DFT results

Formula & Space group & Case & Method & Remark & Result \\
\hline
monoclinic InGaO3 & C2/m & (100) surface, 12.9 Å film & PBE & - & average nearest-neighbor distance ⟨d_NN⟩ 1.928 Å; vertical distance between the film's topmost and bottommost nuclei 10.80 Å; shortest interatomic distance 1.844 Å \\
ordered InGaSb0.25As0.75Bi & R3m & - & optB88-vdW & doubtful: it includes the strain energy of another functional's geometry & mixing energy relative to InGaSbBi and InGaAsBi in the R3m structure -2.361 meV atom⁻¹ \\
ordered Sn0.75Ge0.25SSe & P3m1 & two-dimensional structure, layer count 2 & PBE+D3(BJ) & - & calculated direct band gap 0.426 eV \\
(111) pyrite-type MgTe2 surface & - & 4.1-Å-thick slab & PBE+D3(BJ) & - & work function 4.67 eV \\
CaSiTe3 & R3m & sheet, 1 layer & optB88-vdW & - & cleavage energy 0.38 J/m^2 \\
(11-20) Si2CGe surface & P3m1 & 7.0-Å-thick slab & rev-vdW-DF2 & doubtful: it includes the strain energy of another functional's geometry & γ_surf 0.99 J/m^2 \\
ordered PtNiGe0.5Si1.5 & Pm & neutral Si monovacancy (next to 4 Ni, 2 Pt and 2 Si), 32-atom cell, μ_i = μ_i(pure element) & PET-OMat-S (machine-learned potential) & - & formation energy 1.41 eV \\
Al3As2P & Imm2 & - & PBE+D3(BJ) & - & calculated band gap 1.46 eV \\